Task: estimate the r2SCAN+rVV10 result for the reaction HfCl4 → HfCl3* + Cl* (dissociative adsorption) on W(110) with an ordered (2×1) O adlayer in triply coordinated sites at θ = 1/2 (1.13 nm² cell).
Answer: d(Hf–Cl) at the TS (bond cleaved) 2.50 Å and lower limit of the transition-state imaginary frequency 32 1/cm

Q: What does r2SCAN+rVV10 give for the reaction HfCp2Cl2 → Hf(C5H5)2Cl* + Cl* (HfCp2Cl2 = dichlorobis(cyclopentadienyl)hafnium) on bare TiN(100) slab (1.16 nm² cell)?
A: The dTS(Hf–Cl) of the bond cleaved in the reaction is 3.24 Å and the TS imaginary frequency (lower bound) is 58 1/cm.

Q: What does r2SCAN+rVV10 give for the etch step *Hf + *OH + HCl(g) → *Hf-Cl + H2O(g) (HCl turning OH into H2O) on monoclinic HfO2(-111) slab with a hydroxylated surface, OH densities 2.3 per nm² (terminal) and 2.3 per nm² (bridging) (1.31 nm² cell)?
A: The hafnium-chlorine distance in the transition-state geometry, for the bond that forms is 2.96 Å, the oxygen-hydrogen distance in the transition-state geometry, for the bond that forms is 1.35 Å, the r(Cl-H) at the TS, bond broken is 1.49 Å, the O-Hf interatomic distance at the saddle point, shorter of two bonds the reaction breaks is 2.22 Å, the O-Hf distance at the transition state, a bond that the reaction breaks, longer of two is 2.33 Å and the lower limit of the imaginary vibrational frequency at the transition state is 393 1/cm.